First-principles data

Calculations on monoclinic AlGa₂InAs₃P (Cm, #8) with r²SCAN yield a density of 4.748 g/cm³, a mean distance to the nearest neighbour of 2.442 Å, a lattice constant a of 8.097 Å, a lattice constant b of 8.084 Å, a lattice constant c of 5.738 Å and a β of the conventional cell of 90.11 °.